Calculated properties

Within RPBE//r2SCAN+rVV10, the etch step (*NH)(*O)2SiF + H2O(g) → (*O)2SiF(OH)···*NH2 (H2O adding across the Si-N back bond; NH in place of one of the site's O neighbours) on silanol-terminated alpha-cristobalite SiO₂ (101) surface, 4.9 OH nm⁻², all single silanols (simulation cell with a 1.63 nm² cross-section parallel to the surface) (remark: not checked against measurements) is found to have an initial-state adsorption energy E_ads (negative values indicate binding) of -0.33 eV and a reaction energy relative to the separated reactants of 0.42 eV.

Ti₂AlN (P6₃/mmc, no. 194) (MAX-phase structure under uniaxial tensile stress along [10-10], lateral and shear stresses relaxed to zero) was studied in PBEsol, where its true tensile stress at 30% strain equals 25.6 GPa.

an interstitial Sb atom in sp²-bonded a-BN (most stable site in each amorphous cell, cell-averaged) was studied in r²SCAN (remark: not checked against measurements; the glass is a bond-switching model; inside a band), where its (3+/2+) triple donor level above the valence band equals -0.45 eV.

the gas-phase silylation Ni(EtCp)2 + SiH4 → Ni(EtCp)(SiH3) + EtCpH (EtCpH: 1-ethylcyclopentadiene) was studied in transition-state theory with Eckart tunneling on PW6B95-D3(BJ)//ωB97X-D3(BJ) (remark: not checked against measurements), where its log10 rate constant (cm3 molecule-1 s-1, 100 °C, high-P limit) equals -35.6, its log10 rate constant (cm3 molecule-1 s-1, 200 °C, high-P limit) equals -30.9, its log10 rate constant (cm3 molecule-1 s-1, 300 °C, high-P limit) equals -27.8 and its log10 rate constant (cm3 molecule-1 s-1, 400 °C, high-P limit) equals -25.6.

Si3Ge (P-4m2) with Mg on 6.25% of the Ge sites (7.5×10²⁰ cm⁻³) (ordered alloy, periodic array of neutral dopants, at the undoped r2SCAN lattice, no spin-orbit coupling) was studied in HSE06 on r2SCAN geometries (remark: not checked against measurements; its carriers are neither clearly free nor bound), where its CBM energy of the doped crystal relative to the pristine CBM, after alignment at the host cores equals 0.101 eV, its Bloch spectral weight of the CB edge equals 90 % and its Mg contribution to the conduction band minimum equals 1.2 %.

A freestanding [100]-oriented nanowire, 0.57 nm in diameter, of W₂N (ditungsten nitride) (I4₁/amd, no. 141) (9-atom W₆N₃ repeat unit, axial transport at 300 K) was studied in RPBE on rescaled r2SCAN geometries (remark: not checked against measurements; partly reconstructed from the ideal cut; very sensitive to the Fermi level), where its conductance in the ballistic limit equals 0.470 G₀, its ballistic conductance per unit cross-sectional area equals 0.142 ×10¹⁵ S/m², its Sharvin conductance per unit area relative to the bulk value equals 0.160, its relative conductivity σ/σ_bulk (constant-τ approximation, same τ for both) equals 0.0712 and its ratio of majority-spin to total ballistic conductance equals 67 %.

the gas-phase reaction CoCp2 + SiCl(OSiH3)3 → CoCpCl + Si(OSiH3)3(cyclo[CHCHCHCHCH]) (second reactant: a molecular model of a chloride; surface modeled: silica) was studied in PBE0-D3(BJ)//ωB97X-D3(BJ) (remark: not checked against measurements), where its enthalpic barrier on the quartet potential energy surface at 298 K with respect to infinitely separated reactants equals 111.5 kJ mol⁻¹.

The Li_Mg–v_O pair in MgO (magnesium monoxide) (charge 0, spin 1/2, about C4v symmetry, nucleus: O with 6 Mg at 2.09 to 2.11 Å, 6.33 Å from the atom with the most spin, mean of 4 alike) was studied in HSE06, where its a_iso(¹⁷O) equals -1.19 MHz, its ¹⁷O anisotropic HFCC A_aniso (A∥ = A_iso + 2A_aniso) equals -0.12 MHz, its ¹⁷O nuclear quadrupole coupling e²Qq/h equals -0.07 MHz and its spin-up minus spin-down electron count in the atom's Voronoi cell equals 0.001 electrons.

Within rev-vdW-DF2, H loss from SiH₃Cl* to give SiH₂Cl* and H* on the Si-terminated (111) facet of CoSi₂ already carrying 5.4 Co adatoms per nm² (1.12 nm² of surface per periodic cell) (remark: this method missed its lab check on clean surfaces' barriers; an adsorbed state may be short-lived; it may split as it lands; DFT didn't follow the whole path) is found to have an activation barrier relative to the adsorbed reactant of 0.00 eV.

gaseous RhHCl3F was studied in ωB97X-D3(BJ) (remark: a species has a lower, rearranged form), where its μ_tot equals 2.08 D.

the reactant complex of the gas-phase insertion WBr5 + SiCl2 → W(SiBrCl2)Br4 (doublet) was studied in r2SCAN-D4//ωB97X-D3(BJ) (remark: not checked against measurements; strong spin-orbit coupling is left out), where its H − H(separated reactants) at 298 K equals -54.0 kJ mol⁻¹.

oxygen interstitial (O_i) in amorphous In-Zn oxide with In:Zn = 5:1 (site whose relaxed q = 0 state is a peroxy group, bonds in Å: first O to Zn 1.95 and In 2.36, second O to Zn 2.12 and In 2.15) was studied in HSE06 (relaxed in HSE06) (remark: a learned potential made the glass; not checked against measurements, and a related check on crystals missed; the RPA puts such levels lower in energy; one site in one model; includes a lasting rearrangement of the glass), where its (0/2-) transition level below the conduction band equals 0.45 eV.

Within r2SCAN molecular dynamics, the recoil ejection of SiI from the surface of (111)-oriented Si slab terminated with one H per top atom and then given 2.6 I-for-H substitutions per nm² (kick along the outward normal to the group SiI as a whole, which has 3 Si-Si bonds to the surface and whose Si lies 2.48 Å below the highest atom, 1.15 nm² cell at 0 K, one trajectory after a recoil of 29.13 eV, the departing fragment being the kicked atoms with any ligands that hung on them, less any that have broken away) is found to have a surface-ward force on the departing fragment at 65.32 fs of 1.75 eV/Å.

Within HSE06 + one-dimensional multiphonon theory, a v_O center in rutile (titanium(IV) oxide) (total magnetization (μB): 1 for q = +1, 2 for q = 0) (remark: depends on the cell's size; from an extrapolated curve; other routes probably dominate; such values missed their lab check badly, and real capture can be far faster) is found to have a direct NMP electron capture cross section, 300 K, charge state +1 of 2e-16 cm², a direct NMP electron capture cross section, 150 K, charge state +1 of 6.8e-17 cm², a direct NMP electron capture cross section, 450 K, charge state +1 of 3.6e-16 cm², a direct multiphonon electron capture coefficient at 300 K for the defect in charge state +1 of 2.4e-09 cm³/s and an activation energy of the electron capture cross-section near 300 K, charge state +1 of 0.04 eV.

The reaction Zn* + 2 F* + 2 CH3COOH(g) → Zn vacancy + Zn(CH3COO)2(g) + 2 HF(g) at a top Zn atom (originally bonded to 5 F) on ZnF₂ (110) surface (simulation cell with a 1.65 nm² cross-section parallel to the surface) was studied in ωB97M-V//r2SCAN+rVV10 (remark: r2SCAN+rVV10 missed its lab check on which materials etch), where its net reaction energy per atom removed equals 3.30 eV.

Within G0W0@ωB97X-D3(BJ)//ωB97X-D3(BJ), gaseous Mo(MeCp)(CO)2(NO) (name: dicarbonyl(methylcyclopentadienyl)(nitrosyl)molybdenum) (remark: not checked against measurements) is found to have an electron binding energy of occupied level 1, numbered downward from the highest with degenerate levels taken together of 7.7 eV, an electron binding energy of occupied level 2, numbered downward from the highest with degenerate levels taken together of 8.1 eV, an electron binding energy of occupied level 3, numbered downward from the highest with degenerate levels taken together of 8.4 eV, an electron binding energy of occupied level 4, numbered downward from the highest with degenerate levels taken together of 9.7 eV, an electron binding energy of occupied level 5, numbered downward from the highest with degenerate levels taken together of 13.2 eV and an electron binding energy of occupied level 6, numbered downward from the highest with degenerate levels taken together of 14.0 eV.

the elementary step CH₃C(CH₂)NH₂* + * → CH₃C(CH)NH₂* + H* on Pt(111) was studied in harmonic transition-state theory on r2SCAN+rVV10//rev-vdW-DF2 (remark: the same calculation in rev-vdW-DF2 missed its lab check on barriers), where its log10(kf/s⁻¹) at 200 °C equals 5.6, its log10(kf/s⁻¹) at 300 °C equals 6.9, its log10(kf/s⁻¹) at 400 °C equals 7.9, its 300 °C reverse rate constant per site at unit coverages, log10(k/s⁻¹) equals 5.7 and its log10 of the reactive uptake coefficient per gas-surface collision at T = 300 °C equals 0.0.

The etch step (*Ge)Ge(OH)3 + H2O(g) → *GeH + Ge(OH)4(g) (H2O breaking the last Ge-Ge back bond; once the site has reacted with 2 H2O) on Ge(111), with one H on each top Ge atom (1.25 nm² cell) was studied in r2SCAN+rVV10 (remark: this method missed its lab check on barriers; may include the relief of strain in an etched pit), where its Ea,rev (from adsorbed products) equals 1.51 eV.

the gas-phase ligand exchange Ru(acac)2(CO)2 + SiH2I2 → Ru(acac)I(CO)2 + SiH2IOC(CH3)(CHC(CH3)(O)) (acac: acetylacetonate) was studied in ωB97X-D3(BJ), where its length of the newly formed Ru–I bond in the first product equals 2.57 angstrom, its MBO of the newly formed Ru–I bond in product 1 equals 1.19, its Hirshfeld charge of Ru in the first product equals 0.38 e, its r_Si–O (new bond in product 2) equals 1.72 angstrom, its Mayer bond order between the newly bonded Si and O atoms in the second product equals 1.44 and its q(Si) (Hirshfeld, second product) equals 0.33 e.

Within r²SCAN, Br bound to the V vacancy in VSi₂ (vanadium disilicide) (P6₂22, no. 180) (Br coordinated by 4 V and 8 Si, one Si displaced from its site onto the V sublattice, vacancy formation energy included, Br referenced to Br₂ gas and removed V to elemental V) (remark: not checked against measurements) is found to have an energy of solution ΔE_sol (ZPE not included) of 7.37 eV and a heat of solution with zero-point correction of 7.40 eV.

Within HSE06, C on O's site next to Y on Zr's site in HfZrO4 (Pc) (polar orthorhombic phase, Hf and Zr in alternate (001) planes, charge +2, spin 1/2, on the O site with 2 Hf and 2 Zr at a mean 2.19 Å, about C1 symmetry, nucleus: Zr with 6 O at 2.06 to 2.19 Å and 1 C at 2.34 Å, 2.34 Å from the atom with the most spin) is found to have an e²qQ/h (⁹¹Zr) of 26.9 MHz, an asymmetry parameter of the electric-field-gradient (EFG) tensor of 0.05, a spin-up minus spin-down electron count in the atom's Voronoi cell of 0.069 electrons, a net s-electron spin within the atom's projector augmented-wave sphere of 0.006 electrons, a local p-channel spin population (PAW-sphere projection) of 0.002 electrons and a d-projected spin magnetization within the atom's PAW sphere of 0.048 electrons.

the aqueous oxidation of the Si-Ge bond of Si(OH)2-Ge on an edge of a ten-atom cage cut from silicon and capped with H, as on a (100) face, with Si elsewhere (a cluster model of SiGe) by H2O2 (microsolvated by 3 additional H2O, c(etchant) = 1 mol/L, oxidation in multiple steps) was studied in r2SCAN-D4/SMD//B3LYP-D4 (remark: this method missed its lab check; in ωB97M-V/SMD it lies below a neighboring minimum, so is no barrier from that side), where its Gibbs free energy difference ΔG at 25 °C of transition state 1 (Si-O formation accompanied by H transfer) with respect to the sum of the isolated reactants equals 42.0 kJ mol⁻¹.

the second transition state in the aqueous cleavage of the Ge-O bond of Ge(OH)2F-OSiH3 (a cluster model of SiGe's oxide) by OH⁻ (3 further explicit waters, etchant at 1 mol/L, associative path; at this point: H transfer) was studied in B3LYP-D4/C-PCM, where its Ge–O distance to the leaving group equals 1.802 angstrom and its unsigned wavenumber of the imaginary mode equals 847 1/cm.

Within RPBE//rev-vdW-DF2, splitting of Ru(CH₂CHCHCH₂)(CO)₃* into Ru(CH₂CHCHCH₂)(CO)₂* and CO* on the (0001) face of ruthenium with preadsorbed hydrogen at 10.1 × 10¹⁴ cm⁻² (1.59 nm² of surface per periodic cell) (remark: the search may have missed a lower arrangement of the layer) is found to have an apparent activation energy relative to the gas-phase reactant of -0.51 eV and a TS energy shift, covered minus clean surface, gas-referenced of 0.43 eV.

Within r²SCAN, an O atom (bonded to 3 In; 3.55 Å from the defect) at an O vacancy holding one H (charge +1; as H on metal; the missing O was bonded to 4 In; nearest metals In at 1.9 Å, In at 2.3 Å, In at 2.6 Å, In at 2.8 Å and In at 3.3 Å) in amorphous indium-gallium oxide (3:1 In:Ga) (remark: not checked against measurements; a learned potential made the glass; without the cell's charged background, about 0.2 eV higher per unit of positive charge; with the core hole its sign may differ) is found to have an O 1s binding energy shift without final-state effects, relative to the O average in the defect-free film of 0.19 eV and an O 1s binding energy shift in the initial-state approximation, relative to the same atom without the defect of 0.17 eV.

Within optB88-vdW on rev-vdW-DF2 geometries, an ordered monolayer of the alcohol C4H10O (R-OH → RO* + ½ H2, R = butyl) on adsorbate-free Al(111) surface (1-molecule cell, 4.84 molecules/nm²) (remark: not checked against measurements; a thicker slab binds a little more weakly) is found to have a per-molecule reaction energy ΔEr (from the uncoated surface and gaseous reactant, ΔEr < 0 favorable) of -1.66 eV.

Within r²SCAN, the recoil ejection of SiO2 from the surface of 2×1-reconstructed Si₀.₅Ge₀.₅(100) with one H on each dimer atom, modified by adding O at 3.3 per nm² (SiO₂ with its bridging ligands kicked collectively along the outward normal, 1 Si–Ge + 1 Si–O + 2 O–Si bonds to the surface, Si depth 2.69 Å below the top atom, cell area 1.22 nm², 0 K) is found to have a silicon–germanium bond length to the surface before the kick of 2.31 angstrom, a silicon–oxygen bond length to the surface before the kick of 1.63 angstrom, a mean O-Si bond length between it and the substrate before the kick of 1.65 angstrom, an average intra-group Si-O bond length before the kick of 1.63 angstrom, a Σq_Bader of the group before the kick of -0.68 e and a mean partial charge from Bader analysis on the oxygen attached to it before momentum transfer of -1.65 e.

Within transition-state theory on RPBE//r2SCAN+rVV10, the reaction H2Se(g) → SeH* + H* (dissociative adsorption; SeH goes to the In atom and H to the P atom) at two bonded surface atoms (bare In and bare P) on InP(110) surface without adsorbates (cell cross-section 1.47 nm² parallel to the surface) (remark: r2SCAN+rVV10 missed its lab check on barriers) is found to have a common logarithm of the barrier-crossing frequency per free site, in s⁻¹, from the gas at 1 Torr and 400 °C of 0.5, a common logarithm of the barrier-crossing frequency per free site, in s⁻¹, from the gas at 1 Torr and 550 °C of 0.9, a common logarithm of the barrier-crossing frequency per free site, in s⁻¹, from the gas at 1 Torr and 700 °C of 1.2, a log10 of the rate constant in s⁻¹ from the adsorbed state at 400 °C of 9.0, a log10 of the rate constant in s⁻¹ from the adsorbed state at 550 °C of 9.8 and a log10 of the rate constant in s⁻¹ from the adsorbed state at 700 °C of 10.3.

Within ωB97M-V/SMD//B3LYP-D4 with no outer waters, aqueous [Ag(C3H3N2)2]⁻ (linear, singlet, ligand bound by 2 ring N; ligand, in any protonation state: imidazole) is found to have an E(HOMO) of -8.200 eV, a LUMO eigenvalue (state may have diffuse character) of 1.116 eV, a ΔG_solv (implicit solvent) of -199.4 kJ mol⁻¹ and a μ (center-of-mass origin) of 2.34 D.

Within PBEsol, Ga/Gd co-doped zinc-blende AlN (8.33% Ga and 8.33% Gd, as fractions of cation sites) (zero external stress, random alloy modelled by one Al₄₀Ga₄Gd₄N₄₈ SQS) (remark: not checked against measurements) is found to have a relative energy (wurtzite phase = 0) of 45.9 meV per formula unit.

Within r2SCAN with HSE06 band edges, Sb on Al's site in InAlP2 (P-4m2) is found to have a highest stable charge state of 2 e and a q_min (lowest stable charge state) of -1 e.

Within r²SCAN, rhombohedral (R3m) InGaZnO₄ in which 6.25% of the Zn is replaced by W ([W] = 7.7×10²⁰ cm⁻³) (Ga, Zn in separate layers, ordered array of neutral dopants, undoped-host r2SCAN cell, site point group 3m, SOC off) (remark: the same calculation in HSE06 missed its lab check) is found to have a height of the Fermi level above the valence band top of 3.181 eV, an increase in the optical gap ΔEg,opt of 1.458 eV, a m*_opt (electrons) of 0.501 m_0 and an unscreened plasma frequency of 2.05 eV.